With HSE06+D3, we obtain for As₂SO₂ (C2) (biaxially strained by +3% in the (001) plane) a unit-cell edge length a of 10.30 Å, a b of 4.598 Å, a length of lattice vector c of 5.051 Å, a theoretical density of 3.324 g cm⁻³, an average nearest-neighbour interatomic distance of 1.892 Å and a shortest O–neighbor distance in the first coordination shell of 1.796 Å.
With PBEsol+SOC, we obtain for Rb2MnH4 (I4/mmm) (remark: not the ground state) a computed bandgap energy of 0.0 eV.
Calculations on TiCo₃Al₅ (Imm2) with SevenNet-l3i5 (machine-learned potential) (remark: doubtful: it relaxed to a cell whose proportions differ from the given one's by over 8%) yield a mean atomic volume of 15 Å³/atom.
With MACE-MPA-0 (machine-learned potential), we obtain for InCu₂SnBi (C2/m) a wavenumber of the lowest-lying optical phonon at the Brillouin zone centre (negative if imaginary) of 39.53 cm^-1.
With r2SCAN, we obtain for SnCd₅Se₅Te (P2/m) (P = 3 GPa) a N(E) within ~0.4 eV of EF of 0.111 states/eV per atom.
With PET-OMAD-S (machine-learned potential), we obtain for Ga3AlPSb3 (R3m) a mean atomic volume of 26 Å³/atom.
With HSE06, we obtain for ordered Mg₀.₂Cd₀.₈S₀.₈Te₀.₂ (R3m) (under uniaxial strain of +2.4% in the [0001] direction, other dimensions fixed) a computed smallest valence-to-conduction band gap at the same k-point of 0.688 eV, an elastic strain energy of 4.176 meV per atom and a stress along the uniaxial loading direction (positive for tension) of 2.073 GPa.
With MACE-MPA-0 (machine-learned potential), we obtain for IrCo5Ni (Cmcm) a Voigt–Reuss–Hill shear modulus of 111.6 GPa, a Young's modulus (Voigt–Reuss–Hill average) of 286.2 GPa, a maximum phonon frequency at Γ (simulation cell) of 221.8 cm^-1, a relative energy vs. I4mm ordering of -31.82 meV per atom, a Poisson's ratio (Voigt–Reuss–Hill average) of 0.283 and a longitudinal wave speed cL in a polycrystal of 5.727 km s⁻¹.